First-principles data

At the PBEsol+SOC level, In$_2$MgS$_3$ (space group P$\bar{3}$m1) shows a density of states within about 0.2 eV of the Fermi level of 0.373 states/eV per atom. At the r²SCAN0 level, CH$_7$Ga$_3$O (space group P$\bar{1}$) ((010) biaxial strain, ε = -3.6%) shows a calculated band gap of 4.56 eV. According to PBEsol, Sb$_2$TeY$_3$ (space group P$\bar{3}$m1) (remark: without LO-TO splitting) has a top optical phonon of 181 cm⁻¹. According to r²SCAN+SOC, In$_4$NSb$_3$ (space group P3m1) has a volume of 30.0 Å³ per atom.